With r2SCAN+rVV10, we obtain for a shorted capacitor of tetragonal (P4mm) PbTiO3 (001) on SrO-ended SrRuO3(001) and under Au(001) (17 cation planes thick, ending in TiO2, cubic perovskite SrRuO3 and fcc Au strained to fit the film, abrupt single-domain model, polarized away from the top interface, reached by spontaneous reversal from the opposite polarity) (remark: not checked against measurements; the top electrode is strained by up to 5.7%; sensitive to the k-mesh; carriers spilled into the film in r2SCAN+rVV10, so barriers and fields reflect a pinned band edge, not the interface) a D (mid-film) of 61.2 μC/cm2.
With r2SCAN+rVV10, we obtain for a shorted TiN/KNbO3/TiN ferroelectric capacitor (tetragonal P4mm film, all layers (001)-oriented) (16 cation planes thick, ending in NbO2 below and KO above, rock-salt TiN strained to fit the film, started as one domain, polarized away from the top interface) (remark: not checked against measurements; the electrode is strained by up to 6.0%; sensitive to the k-mesh; carriers spilled into the film in r2SCAN+rVV10, so barriers and fields reflect a pinned band edge, not the interface) a D (mid-film) of 35.9 μC/cm2.